crystal	space group	system	method	work function Φ [eV]
Al4Nb2La (100)	I4/mmm, No. 139	10.5 Å slab	HSE06	4.28
CoRu4Hf5 (101)	P4/mmm, No. 123	6.3 Å slab	HSE06	3.53
GdCu	Pm-3m	(110) surface, 9.7 Å film	HSEsol	3.14
Ga4Sc3Ge2 (10-10)	P-62m, No. 189	5.9 Å slab	PBEsol	3.56
GaPdU (10-10)	P-62m, No. 189	17.6 Å slab	LDA	3.56
AlMnSi (001)	P4/nmm, No. 129	11.4 Å slab	PBEsol	4.67
WNbTaSi6 (010)	Fmm2, No. 42	8.0 Å slab	HSE06	4.29
NiHfGe2 (100)	P4/nmm, No. 129	5.7 Å slab	HSE06	4.46